Crystal; Symmetry; Case; Functional; Remark; Result
BeP2 (beryllium diphosphide); P21/c; free holes; HSE06 + SOC; -; "highest power factor over relaxation time (300 K) 11 ×10¹⁰ W/(m K² s); highest power factor over relaxation time (600 K) 23 ×10¹⁰ W/(m K² s); highest power factor over relaxation time (900 K) 36 ×10¹⁰ W/(m K² s)"
Mg3V2O8; R-3m; holes; r2SCAN + SOC; -; "highest power factor over relaxation time (300 K) 24 ×10¹⁰ W/(m K² s); highest power factor over relaxation time (600 K) 36 ×10¹⁰ W/(m K² s); highest power factor over relaxation time (900 K) 41 ×10¹⁰ W/(m K² s)"
Rb2Si4O9; P63/m; holes; r2SCAN + SOC; -; "highest power factor over relaxation time (300 K) 15 ×10¹⁰ W/(m K² s); highest power factor over relaxation time (600 K) 27 ×10¹⁰ W/(m K² s); highest power factor over relaxation time (900 K) 31 ×10¹⁰ W/(m K² s)"
arsenopyrite iron arsenic sulfide; -; free holes; r2SCAN + SOC; The undoped crystal's own electrons and holes change the coefficient by 10 μV/K or more up to 10¹⁸ per cm³ at 600 K and up to 10²⁰ at 900 K, and the second set's often at heavier doping and lower temperature too. Those values, of which some even have their sign reversed, hang on the gap, and on giving electrons and holes the same relaxation time. r2SCAN usually makes a gap too narrow; "highest power factor over relaxation time (300 K) 26 ×10¹⁰ W/(m K² s); highest power factor over relaxation time (600 K) 32 ×10¹⁰ W/(m K² s); highest power factor over relaxation time (900 K) 31 ×10¹⁰ W/(m K² s)"
kesterite-type copper zinc germanium sulfide; -; electrons as charge carriers; HSE06 + SOC; -; "highest power factor over relaxation time (300 K) 5.5 ×10¹⁰ W/(m K² s); highest power factor over relaxation time (600 K) 17 ×10¹⁰ W/(m K² s); highest power factor over relaxation time (900 K) 29 ×10¹⁰ W/(m K² s)"
Cd2Sn2SbAs3; C2; free holes; r2SCAN + SOC; The undoped crystal's own electrons and holes change the coefficient by 10 μV/K or more up to 10¹⁹ per cm³ at 300 K, up to 10¹⁹ at 600 K and up to 10²⁰ at 900 K, and the second set's often at heavier doping and lower temperature too. Those values, of which some even have their sign reversed, hang on the gap, and on giving electrons and holes the same relaxation time. r2SCAN usually makes a gap too narrow. HSE06 gives these bands a gap of 0.11 eV; "highest power factor over relaxation time (300 K) 6.0 ×10¹⁰ W/(m K² s); highest power factor over relaxation time (600 K) 21 ×10¹⁰ W/(m K² s); highest power factor over relaxation time (900 K) 41 ×10¹⁰ W/(m K² s)"
K2CuVS4; Fddd; free holes; HSE06 + SOC; -; "highest power factor over relaxation time (300 K) 16 ×10¹⁰ W/(m K² s); highest power factor over relaxation time (600 K) 34 ×10¹⁰ W/(m K² s); highest power factor over relaxation time (900 K) 47 ×10¹⁰ W/(m K² s)"
Rb2P2S6; Immm; electrons as charge carriers; HSE06 + SOC; -; "highest power factor over relaxation time (300 K) 11 ×10¹⁰ W/(m K² s); highest power factor over relaxation time (600 K) 22 ×10¹⁰ W/(m K² s); highest power factor over relaxation time (900 K) 28 ×10¹⁰ W/(m K² s)"
Na2HPO3; P21/c; holes; HSE06 + SOC; The holes are so heavy that they may hop rather than move in bands, which the calculation assumes; "highest power factor over relaxation time (300 K) 4.7 ×10¹⁰ W/(m K² s); highest power factor over relaxation time (600 K) 6.1 ×10¹⁰ W/(m K² s); highest power factor over relaxation time (900 K) 6.4 ×10¹⁰ W/(m K² s)"
TlIO3; R3m; electrons; HSE06 + SOC; -; "highest power factor over relaxation time (300 K) 2.7 ×10¹⁰ W/(m K² s); highest power factor over relaxation time (600 K) 9.9 ×10¹⁰ W/(m K² s); highest power factor over relaxation time (900 K) 22 ×10¹⁰ W/(m K² s)"
CdZnTe2; P3m1; free holes; HSE06 + SOC; -; "highest power factor over relaxation time (with a coefficient of at least 100 microvolt per K, 300 K) 2.5 ×10¹⁰ W/(m K² s); highest power factor over relaxation time (with a coefficient of at least 100 microvolt per K, 600 K) 14 ×10¹⁰ W/(m K² s)"
CaAg2PdF6; C2/m; holes; r2SCAN + SOC; "The undoped crystal's own electrons and holes change the coefficient by 10 μV/K or more up to 10¹⁸ per cm³ at 900 K, and the second set's often at heavier doping and lower temperature too. Those values hang on the gap, and on giving electrons and holes the same relaxation time. r2SCAN usually makes a gap too narrow. HSE06 gives these bands a gap of 3.35 eV; The holes are so heavy that they may hop rather than move in bands, which the calculation assumes"; "highest power factor over relaxation time (300 K) 11 ×10¹⁰ W/(m K² s); highest power factor over relaxation time (600 K) 15 ×10¹⁰ W/(m K² s); highest power factor over relaxation time (900 K) 15 ×10¹⁰ W/(m K² s)"
wurtzite-stannite Cu2HgSiSe4; -; electrons as charge carriers; r2SCAN + SOC; The undoped crystal's own electrons and holes change the coefficient by 10 μV/K or more up to 10¹⁸ per cm³ at 600 K and up to 10¹⁹ at 900 K, and the second set's often at heavier doping and lower temperature too. Those values hang on the gap, and on giving electrons and holes the same relaxation time. r2SCAN usually makes a gap too narrow. HSE06 gives these bands a gap of 1.01 eV; "highest power factor over relaxation time (with a coefficient of at least 100 microvolt per K, 600 K) 3.0 ×10¹⁰ W/(m K² s); highest power factor over relaxation time (with a coefficient of at least 100 microvolt per K, 900 K) 7.8 ×10¹⁰ W/(m K² s)"
AgGaO2; Pna21; holes; r2SCAN + SOC; "The undoped crystal's own electrons and holes change the coefficient by 10 μV/K or more up to 10¹⁹ per cm³ at 600 K and up to 10²⁰ at 900 K, and the second set's often at heavier doping and lower temperature too. Those values, of which some even have their sign reversed, hang on the gap, and on giving electrons and holes the same relaxation time. r2SCAN usually makes a gap too narrow. HSE06 gives these bands a gap of 1.78 eV; The holes are so heavy that they may hop rather than move in bands, which the calculation assumes"; "highest power factor over relaxation time (300 K) 13 ×10¹⁰ W/(m K² s); highest power factor over relaxation time (600 K) 16 ×10¹⁰ W/(m K² s); highest power factor over relaxation time (900 K) 15 ×10¹⁰ W/(m K² s)"
CuIn3P2Te2; P-4m2; holes; r2SCAN + SOC; The undoped crystal's own electrons and holes change the coefficient by 10 μV/K or more up to 10¹⁹ per cm³ at 600 K and up to 10¹⁹ at 900 K, and the second set's often at heavier doping and lower temperature too. Those values, of which some even have their sign reversed, hang on the gap, and on giving electrons and holes the same relaxation time. r2SCAN usually makes a gap too narrow. HSE06 gives these bands a gap of 0.66 eV; "highest power factor over relaxation time (300 K) 8.4 ×10¹⁰ W/(m K² s); highest power factor over relaxation time (600 K) 26 ×10¹⁰ W/(m K² s); highest power factor over relaxation time (900 K) 43 ×10¹⁰ W/(m K² s)"
Ag2AlBSe4; I-4; electrons as charge carriers; HSE06 + SOC; -; "highest power factor over relaxation time (300 K) 1.6 ×10¹⁰ W/(m K² s); highest power factor over relaxation time (600 K) 4.4 ×10¹⁰ W/(m K² s); highest power factor over relaxation time (900 K) 8.0 ×10¹⁰ W/(m K² s)"
Mg5SeS4; I4/mmm; free holes; r2SCAN + SOC; -; "highest power factor over relaxation time (300 K) 10 ×10¹⁰ W/(m K² s); highest power factor over relaxation time (600 K) 32 ×10¹⁰ W/(m K² s); highest power factor over relaxation time (900 K) 55 ×10¹⁰ W/(m K² s)"
SrCaMo2O8; I-4m2; free holes; r2SCAN + SOC; The holes are so heavy that they may hop rather than move in bands, which the calculation assumes; "highest power factor over relaxation time (300 K) 23 ×10¹⁰ W/(m K² s); highest power factor over relaxation time (600 K) 35 ×10¹⁰ W/(m K² s); highest power factor over relaxation time (900 K) 36 ×10¹⁰ W/(m K² s)"
CeHf3O8; P1; electrons as charge carriers; r2SCAN + SOC; The electrons are so heavy that they may hop rather than move in bands, which the calculation assumes; "highest power factor over relaxation time (300 K) 0.82 ×10¹⁰ W/(m K² s); highest power factor over relaxation time (600 K) 0.58 ×10¹⁰ W/(m K² s); highest power factor over relaxation time (900 K) 0.48 ×10¹⁰ W/(m K² s)"
Pb2ZrTiO6 (PZT 50/50); R3m; electrons as charge carriers; HSE06 + SOC; -; highest power factor over relaxation time (with a coefficient of at least 100 microvolt per K, 300 K) 8.8 ×10¹⁰ W/(m K² s)
La6Ge3S14; P3; electrons as charge carriers; r2SCAN + SOC; -; "highest power factor over relaxation time (300 K) 6.5 ×10¹⁰ W/(m K² s); highest power factor over relaxation time (600 K) 13 ×10¹⁰ W/(m K² s); highest power factor over relaxation time (900 K) 16 ×10¹⁰ W/(m K² s)"
BaSr2S3; P-3m1; electrons; HSE06 + SOC; -; "highest power factor over relaxation time (300 K) 10 ×10¹⁰ W/(m K² s); highest power factor over relaxation time (600 K) 28 ×10¹⁰ W/(m K² s); highest power factor over relaxation time (900 K) 49 ×10¹⁰ W/(m K² s)"
Ca2Zr7O16; R-3; electrons as charge carriers; r2SCAN + SOC; -; "highest power factor over relaxation time (300 K) 11 ×10¹⁰ W/(m K² s); highest power factor over relaxation time (600 K) 12 ×10¹⁰ W/(m K² s); highest power factor over relaxation time (900 K) 14 ×10¹⁰ W/(m K² s)"
C5H5Cs (cesium cyclopentadienide); Pnma; electrons as charge carriers; r2SCAN + SOC; -; "highest power factor over relaxation time (300 K) 9.3 ×10¹⁰ W/(m K² s); highest power factor over relaxation time (600 K) 25 ×10¹⁰ W/(m K² s); highest power factor over relaxation time (900 K) 37 ×10¹⁰ W/(m K² s)"